Calculations on HfTaSiGe [#25] with PW91 yield a density of states N(E) averaged over approximately E_F ± 0.2 eV of 0.468 states/eV per atom.

Calculations on GaAl2PAs2 [#119] (+3% biaxial strain in the (001) plane) with PBE yield an out-of-plane strain normal to (001) of -2.897 %.

With WC, we obtain for NaFeO2 [#166] (spins alternating (10-11) planes) (remark: doubtful) a density of states N(E) averaged over approximately E_F ± 0.4 eV of 0.651 states/eV per atom.

Calculations on ordered RbBr0.5I0.5 [#123] (on the lattice of Cs2BrI) with HSE06@PBE yield a computed band gap E_g of 3.89 eV.

Calculations on rocksalt LuS with PET-OMat-S (machine-learned potential) (remark: without LO-TO splitting) yield a top zone-centre optical mode of 282 cm-1.

With PBE+D3, we obtain for an atomically thin sheet of Ge2CO2 (+1.5% biaxial strain in its plane) a strain energy of 4.890 meV per atom and an avg. in-plane σ_2D (tension > 0) of 2.527 N/m.

With PBE, we obtain for SiGe [P-3m1] an elastic stiffness constant C44 of 43.65 GPa.

With r2SCAN, we obtain for Ag5Sb2Ni3O10 [#2] a largest single-site spin moment (m_max) of 1.650 Bohr magnetons.

With PET-OMAD-S (machine-learned potential), we obtain for BaSrZrNbO6 [#99] (+1.2% biaxial strain in the (100) plane) a strain energy of 4.402 meV per atom and a mean in-plane normal stress in the tension-positive convention of 4.176 GPa.

Calculations on PtPdSn8 [C222] with PBE yield a density of states N(E) averaged over approximately E_F ± 0.2 eV of 0.352 states/eV per atom.

With LDA, we obtain for Mn4Ni3Pd [Im-3m] (+1% biaxial strain in the (111) plane) an average volume per atom of 11.9 Å³/atom.

With PBE, we obtain for Co2PdSi6 [#139] a density of states N(E) averaged over approximately E_F ± 0.2 eV of 0.283 states/eV per atom.

With LDA, we obtain for Mg2CdZn2O5 [Imm2] (remark: doubtful: it includes the strain energy of another functional's geometry) an E_form of -2.10 eV/atom.

With PBE, we obtain for CoPtPdNi [#65] (+1.5% uniaxial strain along [001]) a longest center-to-vertex distance in the Pd coordination polyhedron of 2.803 Å and a strain averaged over the two transverse directions of -0.453 %.

Calculations on CoCuAl [#107] with LDA yield a computed band gap E_g of 0.00 eV.

Calculations on Na2Mn2Ag3O6 [#162] with r2SCAN yield a largest single-site spin moment (m_max) of 3.570 Bohr magnetons.